1. Al2SbP [I-42d, tetragonal], (101) surface, outermost layer a half-occupied layer of Sb, subsurface Al, from the bulk band edges: HSE06 hybrid DFT VBM depth below vacuum 5.4 eV
2. Nb2GaC (niobium gallium carbide) [R3m, rhombohedral], (01-12) surface, outermost layer Ga, subsurface Nb: r2SCAN meta-GGA workfunction 4.1 eV
3. zinc blende SiGe [F-43m, cubic], V_Si–B_Si, long-range-ordered alloy: HSE06 hybrid DFT (remark: B_Si–v_Si(+1) can rearrange into a lower defect; B_Si–v_Si can rearrange into a lower defect) (0/+) CTL above the VBM 0.14 eV, (0/+) CTL below the CBM 0.95 eV
4. YScO3 (yttrium scandate) [P6_3cm, hexagonal], V_O defect, 6c site (0.36, 0, 0.44): HSE06 hybrid DFT (remark: further charges may be stable) (+/2+) CTL above the VBM 3.42 eV, (+/2+) CTL below the CBM 1.46 eV, (0/+) CTL above the VBM 4.35 eV, (0/+) CTL below the CBM 0.53 eV
5. AgAl3As2Te2 [P-4m2, tetragonal], Sr_Ag defect: r2SCAN+rVV10 with HSE06 band edges (0/+) CTL above the VBM 1.48 eV, (0/+) CTL below the CBM 0.06 eV
6. BaSnF6 (barium hexafluorostannate) [R-3, rhombohedral], Nd_Ba defect, growth conditions most conducive to defect formation: r2SCAN with HSE06 band edges defect formation energy of the +1 charge state for EF at the valence band edge -4.24 eV, defect formation energy of the -1 charge state for EF at the valence band edge 8.44 eV
7. AgAl3As2Se2 [P-4m2], (114) surface, ending in AgAl3As2Se2 over AgAl3As2Se2: r2SCAN meta-GGA surface energy per unit area 0.6 J m⁻²
8. ZnxCd1−xTiO3 (x = 0.5) [R-3, rhombohedral], random alloy: r2SCAN meta-GGA heat of formation -2.6 eV per atom
9. AgMg2GaS4 [I-42m, tetragonal], V_Mg defect: r2SCAN with HSE06 band edges (remark: further charges may be stable) spectral width of the emission at T = 300 K (e⁻ capture, initial q = -1) 0.34 eV
10. LiBiF4 [I41/a], (101) surface, ending in F over Li, from the bulk band edges: HSE06 hybrid DFT VBM depth below vacuum 8.5 eV
11. EuCo2As2 [I4/mmm, tetragonal], (103) surface, outermost layer Co, subsurface As: r2SCAN meta-GGA change in distance of the outermost Co atoms from the slab midplane on relaxation -0.40 Å
12. Rb2SrThS4 [P2/m, monoclinic], V_Th defect, growth conditions most conducive to defect formation: r2SCAN+rVV10 with HSE06 band edges (remark: further charges may be stable) defect formation energy of the +4 charge state for EF at the valence band edge 1.55 eV, defect formation energy of the +3 charge state for EF at the valence band edge 1.79 eV, defect formation energy of the +2 charge state for EF at the valence band edge 1.41 eV, defect formation energy of the +1 charge state for EF at the valence band edge 2.11 eV, defect formation energy of the 0 charge state for EF at the valence band edge 3.12 eV, defect formation energy of the -1 charge state for EF at the valence band edge 5.07 eV
13. Bi4Se3S3 [Pmc2_1, orthorhombic], Pb_Bi defect, 2a site at x = 0, y = 0.09, z = 0, growth conditions giving the lowest defect formation energy: r2SCAN+rVV10 with HSE06 band edges formation energy for EF in the middle of the band gap 0.14 eV
14. nowackiite (Cu6Zn3As4S12), F_S defect, Wyckoff position 9b at (0.11, 0.36, 0.74): r2SCAN with HSE06 band edges (remark: further charges may be stable) (-/0) CTL above the VBM 0.84 eV, (-/0) CTL below the CBM 0.79 eV, (3-/-) CTL above the VBM 1.35 eV, (3-/-) CTL below the CBM 0.29 eV
15. Sr2SnSbAs [P21/m], (001) surface, ending in SrSb over Sn: r2SCAN+rVV10 surface energy per unit area 0.5 J m⁻²
16. La3SiN4F [Pnma, orthorhombic], (100) surface, outermost layer NF, subsurface 2 La: r2SCAN meta-GGA energy of the lowest unoccupied surface state below the CBM 0.17 eV, mean of the two principal surface stresses (tension positive) -0.5 N/m
17. In2MoO6 [P4_2/mnm, tetragonal], In_Mo defect, growth conditions most conducive to defect formation: r2SCAN with HSE06 band edges formation energy for EF in the middle of the band gap 4.93 eV
18. CdI2-type magnesium iodide [P-3m1, trigonal], (0001) surface, outermost layer I, subsurface Mg, from the bulk band edges: r2SCAN+rVV10 VBM depth below vacuum 6.6 eV
19. Pb2(HF2)(PF6)F2 [P-1, triclinic], (101) surface, outermost layer Pb, subsurface F: r2SCAN+rVV10 energy of the lowest unoccupied surface state below the CBM 0.15 eV, mean of the two principal surface stresses (tension positive) -0.1 N/m
20. Sr5In2Bi6 [Pbam], (010) surface, ending in Sr over Bi: r2SCAN+rVV10 workfunction 2.2 eV
21. HfSiO4 [I41/amd], P on Si's site next to P on Si's site: HSE06 hybrid DFT binding energy (positive = bound) for p-type limit, EF = Ev -0.26 eV, binding energy (positive = bound) for EF = Ev + Eg/2 -0.26 eV, binding energy (positive = bound) for neutral pair from neutral constituents 2.16 eV
22. Gd3Nb0.2Sb0.8O7 [Cmcm, orthorhombic], random alloy: r2SCAN meta-GGA ⟨dNN(Nb–O)⟩ 1.99 Å, ⟨dNN(Sb–O)⟩ 1.99 Å
23. Ba7Zr(BO3)6 [R-3, rhombohedral], K_Ba defect, 18f (0.04, 0.47, 0.31): r2SCAN with HSE06 band edges (remark: further charges may be stable) spectral width of the emission at T = 300 K (e⁻ capture, initial q = 0) 0.78 eV
24. NiAs-type magnesium telluride [P6_3/mmc, hexagonal], (10-10) surface, outermost layer Te, subsurface 2 Mg: r2SCAN+rVV10 mean of the two principal surface stresses (tension positive) 0.7 N/m